First-principles data

the aqueous cleavage of the Sn-O bond of Sn(OH)2F-OSn(OH)3 (a cluster model of SnO2) by acid hydrolysis with H3O⁺, 3 further explicit waters, etchant at 1 mol/L, hydrolysis by LC-ωPBE-D3(BJ)/SMD//B3LYP-D4 (remark: this method missed its lab check; the metal has fewer neighbors than in many solids, so may react far more easily than its film; the metal may hold too few waters; ωB97M-V's barriers on metals are below measured ones; forms with a further bridge, which can be much lower, were left out) → Gibbs energy barrier at 25 °C (largest rise from the reactants or any minimum reached first) 51.7 kJ/mol, log10 of the Eyring rate per bond in s⁻¹ (25 °C, 1 mol/L of etchant) 3.7
NH2/NH-terminated a-Si3N4 (4.3 NH2 nm⁻², 4.3 NH nm⁻²), C atom (in a molecule with no bond to the surface; bonded to 3 H and C) of intact adsorbed acetic acid, surface concentration Γ = 0.86 nm⁻² by PBEsol ΔSCF on r2SCAN+rVV10 geometries (remark: its lab check passed, but had no case like this; one small patch, and a learned potential made the glass; the surface is metastable, as it has a lower form) → core-level C 1s binding energy (from the vacuum level of the adsorbate-free surface, calibrated to one measured line) 289.37 eV
hexagonal germanium dioxide, aluminum-vacancy pair (Al_Ge–V_O), charge 0, spin 1/2, about C1 symmetry, nucleus: Ge with 3 O at 1.76 to 1.78 Å, with the most spin by PBEsol on HSE06 geometries → quadrupole coupling eQVzz/h of ⁷³Ge -8.02 MHz, net spin on the atom (in its Voronoi cell) 0.562 electrons
amorphous In-Ga oxide (In:Ga = 1:1), Ga atom (bonded to 4 O; 3.89 Å from the defect) at an O vacancy holding one H (charge +1; as H on metal; the missing O was bonded to 3 In and 1 Ga; nearest metals Ga at 1.9 Å, In at 2.3 Å, In at 2.6 Å, In at 2.7 Å and Ga at 3.6 Å) by DFT (r2SCAN) (remark: not checked against measurements; a learned potential made the glass; without the cell's charged background, about 0.2 eV higher per unit of positive charge; with the core hole its sign may differ) → initial-state Ga 1s binding-energy shift (relative to its element's mean in the defect-free film) 0.12 eV, initial-state Ga 1s binding-energy shift (relative to the same atom without the defect) 0.12 eV
NH3* → NH2* + H* on Mo(321) precovered with 3.0 (CH3)3CN/nm², surface cell area 1.67 nm² by rev-vdW-DF2 (remark: this method missed its lab check on clean surfaces' barriers; the layer has a lower arrangement that the search missed; counts from the reactant's rearranged layer; the top may be too high, as its layer is in a higher form than the reactant's; the search may have missed a lower arrangement of the layer; any barrier to entering the layer is left out) → energy of the transition state relative to the gas-phase reactant -0.28 eV
a single Pt adatom at a B step (with a triangular microfacet) of Ru(0001) by transition-state theory on RPBE with PBEsol's prefactor (remark: the same calculation in r2SCAN+rVV10 missed its lab check on barriers) → rate per path of hopping on the terrace (25 °C) 2.3e+07 s⁻¹, rate per path of hopping on the terrace (100 °C) 2.2e+08 s⁻¹, rate per path of hopping on the terrace (250 °C) 3e+09 s⁻¹, rate per path of hopping on the terrace (400 °C) 1.3e+10 s⁻¹
unsupported 6-cation-layer ZrO2 (001) slab cleaved from the monoclinic P21/c phase, unpassivated slab, 2×1 in-plane supercell, 1 Y in place of Zr and 1 H interstitial per 54 Å², dopants in the outermost cation plane by r2SCAN+rVV10 (remark: not checked against measurements) → mean effective coordination number of Y 4.7, mean bond length of Y 2.202 Å, mean Bader charge of Y 2.24 e, shortest distance from Y to H 3.08 Å, mean change in the bond vectors far from the dopants 0.01 Å
non-crystalline In–Ga–Zn oxide with [In]:[Ga]:[Zn] = 1:4:1, O atom (bonded to 1 In and 2 Ga; 2.96 Å from the defect) at interstitial H (charge +1; as a hydroxyl; nearest metals Ga at 2.2 Å, Zn at 2.4 Å, Ga at 2.7 Å, In at 2.8 Å and In at 2.9 Å) by HSE06 on r2SCAN geometries (remark: such values missed their lab check; a learned potential made the glass) → quadrupole coupling C_Q of ¹⁷O 5.18 MHz
wurtzite-type Al0.67Sc0.33N(0001) capacitor with Ti-terminated TiN(111) electrodes at zero bias, 8 cation planes thick, ordered alloy with zigzag chains of the rarer cation, rock-salt TiN strained to fit the film, single domain, with Y in place of all the outermost cations at its top interface by PBEsol on r2SCAN+rVV10 geometries (remark: not checked against measurements; the electrode is strained by up to 5.6%; an interface reacted; carriers spilled into the film in r2SCAN+rVV10, so barriers and fields reflect a pinned band edge, not the interface) → difference between the polarities in the two interfaces' mean electron barrier (polarized up minus down) 0.24 eV
HZO (Pc), titanium-hydrogen pair (Ti_Hf–H_i), polar orthorhombic phase, Hf and Zr in alternate (001) planes, charge -3, spin 1, about C1 symmetry, nucleus: Ti with 7 O at 2.18 to 2.42 Å, part of the defect and with the most spin by PBEsol on HSE06 geometries (remark: transition-metal guests' couplings missed their lab check; the orbital term is left out, and may be large) → axial ⁴⁷Ti hyperfine coupling b (A∥ = a + 2b) -2.02 MHz
a single H adatom on Mg(0001) by transition-state theory on RPBE with r2SCAN+rVV10's prefactor (remark: the same calculation in r2SCAN+rVV10 missed its lab check on barriers; only a scale, as the barrier is under 3 kT) → rate per path of hopping in the easiest direction (400 °C) 9.5e+11 s⁻¹
Be diffusion along the coincidence interface of Rh(111) with Al-terminated α-Al2O3(0001), matched at 3:1 surface cells, rotated by 30°, Al2O3 strained by -2.2% and -2.2% by RPBE (remark: the same calculation in r2SCAN missed its lab check; an idealized interface; the cell's two interfaces act on each other across the thin layer) → migration barrier of the Be interstitial or interstitialcy (along [-101]) 1.43 eV, migration barrier of the Be interstitial or interstitialcy (along [1-21]) 1.43 eV
adsorbate-free Co(0001), reaction WCl5 → WCl4* + Cl* (dissociative adsorption), 0.84 nm² surface cell by RPBE//r2SCAN+rVV10 (remark: r2SCAN+rVV10 missed its lab check on barriers) → transition-state energy (relative to the separated reactants) -1.47 eV
low-density a-InGaZnO4 (ρ = 5.24 g/cm³), In atom (with a share of the trapped electrons; neighbours O at 2.09, 2.19, 2.21 and 2.57 Å; nearest metal In at 2.74 Å; 1.56 Å from the defect) at an O vacancy with one H 3.9 Å away (charge -1; as H on metal; the missing O was bonded to 2 In and 1 Ga; the metals nearest to the vacant site are In at 1.6 Å, In at 2.0 Å, In at 2.9 Å, In at 3.5 Å and Ga at 3.5 Å) by r2SCAN ΔSCF (remark: not checked against measurements; a learned potential made the glass; metals trap two of the electrons, and in HSE06 such forms are almost never as stable as charge +1; without the cell's charged background, about 0.2 eV higher per unit of positive charge) → core-level In 3d binding-energy shift (relative to its element's mean in the defect-free film) -0.24 eV
TiSi2 (Cmcm), Cd on Si's site, the lowest of the inequivalent sites by DFT (r2SCAN) → Bader charge of Cd -0.21 e, magnetic moment of Cd 0 μB, relaxation volume 8.3 Å³, shortest Cd-Si distance 2.58 Å, shortest Cd-Ti distance 2.77 Å
added La atom in a-Zn2SiO4, charge state q = +3, arithmetic mean over cells by DFT (r2SCAN) (remark: a learned potential made the glass) → Bader charge of La (at the start of migration) 2.27 e, net spin moment (at the start of migration) 0.0 μB, distance from La to its nearest atom (at the start of migration) 2.36 Å, strain energy of the glass (at the start of migration) 3.88 eV
lone Co adatom at a square-microfaceted A step on Zn(0001) by RPBE (remark: the same calculation in r2SCAN+rVV10 missed its lab check on metal adatoms; the adatom is metastable, as it's lower once it enters or rearranges the surface) → adsorption energy at the step's foot, from the free atom (negative if bound) -2.949 eV
initially bare Cu(111), then modified (added O: 6.1 per nm²), recoil ejection of CuO from the surface, kick along the outward normal to the group CuO as a whole with ligands that it shared with its neighbours, which has 9 Cu-Cu and 2 O-Cu bonds to the surface and whose Cu lies 1.13 Å below the highest atom, 0.66 nm² cell at 0 K by RPBE on r2SCAN geometries (remark: the same calculation in r2SCAN missed its lab check on differences between elements' cohesive energies) → frozen-atom removal energy (to take neutral CuO far away with every atom frozen) 4.38 eV
excess chlorine atom in a-W4N, in one cell, at the highest saddle of the easiest endless path, with nearby atoms W 2.29, W 2.33, W 2.37, N 2.58, W 2.58, W 2.83, W 2.90 Å away, without zero-point energy by RPBE on rescaled r2SCAN geometries (remark: not checked against measurements; for H in metallic glasses such barriers are mostly above the measured ones; a learned potential made the glass) → activation energy of permeation (per atom, from Cl2 gas) 3.58 eV, activation energy of diffusion 2.65 eV
amorphous In-Ga-O with In:Ga = 3:1, O atom (bonded to 1 In and 2 Ga; 2.35 Å from the defect) at an O vacancy holding two H (charge +2; as one H on metal and a hydroxyl; the missing O was bonded to 2 In and 2 Ga; nearest metals Ga at 1.8 Å, In at 2.4 Å, Ga at 2.4 Å, In at 2.4 Å and Ga at 3.4 Å) by DFT (r2SCAN) (remark: not checked against measurements; a learned potential made the glass; without the cell's charged background, about 0.2 eV higher per unit of positive charge; with the core hole its sign may differ) → initial-state O 1s binding-energy shift (relative to its element's mean in the defect-free film) 0.37 eV, initial-state O 1s binding-energy shift (relative to the same atom without the defect) 0.22 eV
clean (0001) face of Al2O3 in the alpha phase, Cl atom (bonded to W, and to Al of the surface; one of 2 alike) of intact adsorbed WOCl4, surface concentration Γ = 0.73 nm⁻² by HSE06 ΔSCF on r2SCAN+rVV10 geometries (remark: not checked against measurements; partly dissociated, with a bond stretched by over 18%; at best metastable, as a reacted form is lower; a bond of the surface opens) → core-level Cl 2p3/2 binding-energy shift (relative to Cl bonded to W in gaseous WOCl4) -1.30 eV
the second transition state in the aqueous cleavage of the Si-Si bond of SiH(SiH3)2-SiH3 (a cluster model of silicon) by OH⁻, no further explicit waters, etchant at 1 mol/L, associative path; at this point: Si-Si breaks by ωB97M-V/SMD//B3LYP-D4 → Si-Si Wiberg bond order (bond to the leaving group) 0.52, intrinsic atomic orbital charge on the central Si 0.59 e, intrinsic atomic orbital charge on the leaving Si -0.02 e
W (Pm-3n), interstitial Br, under 1 bar each of HBr and H2, if no compound forms by r2SCAN+rVV10 on rescaled r2SCAN geometries (remark: not checked against measurements) → log10 of the solubility in Br atoms per host atom (100 °C) -136.0, log10 of the solubility in Br atoms per host atom (400 °C) -78.0, log10 of the solubility in Br atoms per host atom (800 °C) -51.0
the gas-phase oxidative addition CuI + CH3CH2I → Cu(C2H5)I2 by ωB97X-D3(BJ) → Hirshfeld charge on the Cu in the first reactant 0.36 e, C-I distance (reacting bond in the second reactant) 2.13 Å, C-I Mayer bond order (reacting bond in the second reactant) 1.03, Hirshfeld charge on the C at the reaction site in the second reactant -0.08 e